Computed values

CH₂CHCH₂-precovered Rh(111) (3.2 CH₂CHCH₂ per nm²) with adsorbed Rh(CH₂CHCH₂)₃, periodic surface cell of 1.57 square nanometres by RPBE//rev-vdW-DF2 (remark: the same calculation in rev-vdW-DF2 missed its lab check on clean surfaces; it may split as it lands; it binds differently on the clean surface) -> change in adsorption energy from the clean surface (positive if weaker) -0.17 eV
bare rutile GeO₂(110), recoil ejection of Ge from the surface, single recoil event of 9.053 eV, Ge knocked outward at 0° to the surface normal, starting 1.09 Å below the highest atom, 6 Ge-O bonds to the substrate, 1.07 nm² supercell at 0 K by r²SCAN molecular dynamics (remark: may be off, as the trajectory didn't conserve energy well) -> angle of its flight from the normal (as the GeO2 comes clear) 0 degrees, kinetic energy of its lateral motion (as the GeO2 comes clear) 0.00 eV, kinetic energy of its rotation and vibration (as the GeO2 comes clear) 0.20 eV, kinetic energy of the slab (as the GeO2 comes clear) 0.88 eV, largest displacement in the slab (as the GeO2 comes clear) 0.27 Å
clean cubic TaN(100) in a distorted geometry, surface Ta atom (bonded to 5 N, and to I of the adsorbate; 0.6 Å below the adsorbate-free surface's top heavy atom; one of 2 alike) beside intact adsorbed SiH2I2, at a coverage of 0.65/nm² by PBEsol ΔSCF on r²SCAN+rVV10 geometries (remark: its lab check passed, but had no case like this; the thin slab distorts; the surface is metastable, as it has a lower form; the slab is probably too thin, so it may be 0.4 eV off; its calibration, in a metal, may not carry over; at best metastable, as a reacted form is lower) -> core-level Ta 4f7/2 binding energy (from the Fermi level, calibrated to one measured line) 23.71 eV
2H-MoSe2 [P63/mmc], Ba on Mo's site by r²SCAN+rVV10 (remark: the spin is unsure) -> unpaired electrons (charge +1) 1, local moment on the Ba atom (charge +1, in its PAW sphere) 0.02 μB